DFT results

Compound  System  Method  Remark  Result
interstitial O near the interface of amorphous Al2O3 on amorphous InGa3Zn2O8  1.2 Å into the amorphous Al2O3 from interface 2, bonded to 1 Ga + 1 O + 1 Zn at charge +2, bonded to 2 Al + 1 Zn at charge -2  r2SCAN  one site in one model; one charge is only metastable; the glass itself may hold the carrier; not converged with the cell's size; its depth differs with its charge; the same calculation in HSE06 missed its lab check  transition level above valence band of amorphous InGa3Zn2O8 (+1/0) -0.35 eV
V_O defect in the interface region of a-HfO2 on a-InGa3Zn2O8  d = 0.9 Å from interface 2 into a-HfO2, first shell 2 Hf / 1 Zn  HSE06  one site in one model; one charge is only metastable; not converged with the cell's size; this method missed its lab check  transition level above valence band of amorphous InGa3Zn2O8 (+1/0) 2.91 eV; transition level below conduction band of amorphous InGa3Zn2O8 (+1/0) -0.04 eV; transition level above valence band of amorphous HfO2 (+1/0) 2.83 eV; transition level below conduction band of amorphous HfO2 (+1/0) 2.72 eV